First-principles data

| crystal | system | theory | remark | result |
|---|---|---|---|---|
| a-InZnO (In:Zn = 2:1) | In atom (bonded to 6 O; 2.94 Å from the defect) at two interstitial H from a split H2 (charge 0; as one H on metal and a hydroxyl; the metals nearest to either H are Zn at 1.7 Å, In at 2.1 Å, In at 2.6 Å, In at 2.8 Å and In at 2.9 Å) | HSE06 on r2SCAN geometries | such values missed their lab check, which had only other elements; a learned potential made the glass | ¹¹⁵In NMR quadrupolar coupling parameter C_Q -333 MHz |
| a-InZnO (In:Zn = 5:1) | In atom (neighbours O at 2.02, 2.19, 2.28, 2.30 and 2.64 Å; H at 1.83 Å; nearest metal In at 3.17 Å; 1.83 Å from the defect) at interstitial H (charge -1; as H on metal; nearest metals In at 1.8 Å, In at 2.3 Å, In at 2.4 Å, In at 3.6 Å and In at 3.7 Å) | HSE06 on r2SCAN geometries | such values missed their lab check, which had only other elements; a learned potential made the glass; usually not the lowest form at this charge; includes a lasting rearrangement of the glass | ¹¹⁵In NMR quadrupolar coupling parameter C_Q 340 MHz; EFG asymmetry parameter η 0.82 |
| amorphous mixed oxide of indium, gallium and zinc in the atomic proportions 3:1:1 | In atom (bonded to 6 O; to 5 O without the defect; 3.85 Å from the defect) at interstitial H (charge +1; as a hydroxyl; nearest metals In at 2.3 Å, In at 2.6 Å, In at 2.7 Å, In at 2.9 Å and In at 3.3 Å) | LAK on r2SCAN geometries | such values missed their lab check, which had only other elements; a learned potential made the glass; includes a lasting rearrangement of the glass | ¹¹⁵In NMR quadrupolar coupling parameter C_Q -194 MHz |
| a-InGaO (In:Ga = 1:1) | In atom (bonded to 5 O; to 6 O without the defect; 1.96 Å from the defect) at an O vacancy (charge +2; the missing O was bonded to 3 In and 1 Ga; nearest metals In at 2.0 Å, In at 2.1 Å, Ga at 2.3 Å, In at 2.5 Å and Ga at 3.3 Å) | r2SCAN | such values missed their lab check, which had only other elements; a learned potential made the glass | ¹¹⁵In NMR quadrupolar coupling parameter C_Q 305 MHz; EFG asymmetry parameter η 0.73 |
| a-InGaO (In:Ga = 2:1) | In atom (bonded to 5 O; 3.34 Å from the defect) at interstitial H (charge -1; as H on metal; nearest metals Ga at 1.7 Å, In at 2.2 Å, In at 2.8 Å, Ga at 2.9 Å and Ga at 3.1 Å) | LAK on r2SCAN geometries | such values missed their lab check, which had only other elements; a learned potential made the glass; the structure isn't a minimum in HSE06; usually not the lowest form at this charge | ¹¹⁵In NMR quadrupolar coupling parameter C_Q 183 MHz |
| amorphous In-Ga oxide (In:Ga = 3:1) | In atom (bonded to 5 O; 3.54 Å from the defect) at interstitial H (charge -1; as a hydroxyl; nearest metals Ga at 2.4 Å, In at 2.4 Å, In at 2.5 Å, In at 2.7 Å and In at 3.5 Å) | HSE06 on r2SCAN geometries | such values missed their lab check, which had only other elements; a learned potential made the glass; metals trap two of the electrons, and in HSE06 such forms are almost never as stable as charge +1; includes a lasting rearrangement of the glass | ¹¹⁵In NMR quadrupolar coupling parameter C_Q -208 MHz |